Simulation summary

formula & symmetry & system & functional & remark & result \\
\hline
the aqueous oxidation of the Ge-Ge bond of GeH2(GeH3)-GeH3 (a cluster model of germanium) by H2SO5 & - & 3 further explicit waters, etchant at 1 mol/L, its parts already together, one-step oxidation & PBE0-D3(BJ)/SMD//B3LYP-D4 & this method missed its lab check; B3LYP-D4 and ωB97M-V disagree, so the saddle may be misplaced; ωB97M-V's barriers for Ge and SiGe are far above those from measured etch rates & Gibbs energy barrier at 25 °C (largest rise from the reactants or any minimum reached first) 118.2 kJ/mol; log10 of the Eyring rate per bond in s⁻¹ (25 °C, 1 mol/L of preassociated etchant) -7.9 \\
Rh₃Te₈ & No. 148 & - & r²SCAN & without dispersion, so weakly bound layers or chains may lie too far apart & lattice constant a (hexagonal axes) 9.264 Å; lattice constant c (hexagonal axes) 11.114 Å \\
Pt on W's site in amorphous W2N & - & mean over sites & r²SCAN & not checked against measurements; a learned potential made the glass; some hops end in hardly any well; some hops differ from the host atom's; sites were chosen for an easy hop of the host's atom & activation energy of the vacancy hop relative to W's own (barrier difference less binding) -0.58 eV \\
CH₃CHC* → CH₂CHC* + H* on Si-terminated HfSi(210) (b < c < a) & - & - & r2SCAN+rVV10//rev-vdW-DF2 & not checked against measurements & reaction energy (each species adsorbed separately) 0.11 eV \\
C₂H₆ surface species on a NiSi₂(111) slab with silicon termination & - & - & detailed balance with unit sticking on optB88-vdW//rev-vdW-DF2 & the same calculation in rev-vdW-DF2 missed its lab check on binding energies & log10 of the desorption rate constant in s⁻¹ (200 °C) 11.5; log10 of the desorption rate constant in s⁻¹ (300 °C) 11.8; log10 of the desorption rate constant in s⁻¹ (400 °C) 12.0 \\
clean CoSi₂(111) with the surface stacking sequence Si/Co/Si & - & I atom (bonded to Si, and to Co of the surface) of intact adsorbed SiH2I2, areal coverage of 0.91 per square nanometer & PBEsol ΔSCF on r2SCAN+rVV10 geometries & not checked against measurements; at best metastable, as a reacted form is lower & core-level I 3d5/2 binding-energy shift (relative to I bonded to Si in gaseous SiH2I2, after adding the adsorbate-free surface's work function) -1.01 eV \\
AlN (wurtzite), Si content 6.25% of cation sites, compensating cation vacancies 2.08% of cation sites & - & (0001) film, ε_xx = ε_yy = -1%, single SQS cell (Al₄₄Si₃N₄₈) & LDA & the same calculation in r2SCAN+rVV10 missed its lab check & optical permittivity perpendicular to c 4.45; optical permittivity along c 4.69 \\
single gas-phase pair of neutral Mg and I atoms & - & energy: CM frame, scattering: classical, potential: repulsive part, state: lowest found & scalar-relativistic CCSD(T) & not checked against measurements & momentum-transfer cross section (at 100 eV) 3.99 Å²; momentum-transfer cross section (at 300 eV) 2.33 Å²; momentum-transfer cross section (at 1000 eV) 1.18 Å²; momentum-transfer cross section (at 3000 eV) 0.551 Å² \\
MoOI₃ surface species on a Mo₃Si(110) slab with silicon termination & - & - & r2SCAN+rVV10//rev-vdW-DF2 & the same calculation in rev-vdW-DF2 missed its lab check on binding energies & harmonic free energy of adsorption at 10 Pa (200 °C) -2.71 eV; harmonic free energy of adsorption at 10 Pa (300 °C) -2.39 eV; harmonic free energy of adsorption at 10 Pa (400 °C) -2.07 eV \\
a-InGaZnO (In:Ga:Zn = 3:1:2) & - & O atom (bonded to 1 In, 1 Ga and 2 Zn; 3.91 Å from the defect) at an O vacancy (charge 0; the missing O was bonded to 2 In, 1 Ga and 1 Zn; nearest metals Ga at 1.5 Å, In at 1.9 Å, Zn at 2.0 Å, In at 2.6 Å and Ga at 3.0 Å) & LAK on r2SCAN geometries & such values missed their lab check; a learned potential made the glass & quadrupole coupling C_Q of ¹⁷O 3.32 MHz \\
elementary step SiF₃CH₃* + * → CH₃* + SiF₃* on Si-terminated NbSi₂(101̄2) & - & - & optB88-vdW//rev-vdW-DF2 & not checked against measurements & reaction energy (each species adsorbed separately) -0.23 eV \\
fcc Cu & - & vacancy-assisted diffusion of substitutional Co on Cu sites, path: the lowest for long-range travel & RPBE & - & migration barrier 0.84 eV \\
N_O near the interface of an a-SiO₂ layer on a-InGaZnO₄ (model #2) & - & distance from interface 1 into the amorphous InGaZnO₄: 6.4 Å & HSE06 & one site in one model; a metastable level; this method missed its lab check & transition level above valence band of amorphous InGaZnO4 (0/-1) 1.24 eV \\
MgCl₂(101̄4) & - & reaction Mg* + 2 Cl* + THF(g) → Mg vacancy + MgCl2(THF)(g) at a top Mg atom (originally bonded to 5 Cl), A = 1.56 nm² per surface cell & HSE06-D3(BJ)//r2SCAN+rVV10 & not checked against measurements & overall reaction energy per atom removed 2.16 eV \\
substitutional Ir on the Pd site in a freestanding pentagonal PdSe₂ monolayer & - & - & HSE06 & - & most stable charge with Fermi level in mid gap 0.00 e; highest stable charge 0.00 e; lowest stable charge -1 e \\
bare Ru(0001) & - & reaction Ru(tmm)(CO)3 → C7H5O3Ru* + H* (by C-H scission; Ru(tmm)(CO)3 = tricarbonyl(trimethylenemethane)ruthenium), 1.01 nm² cell & rev-vdW-DF2//r2SCAN+rVV10 & not checked against measurements & reaction energy (from the separated reactants to the adsorbed products) -3.60 eV \\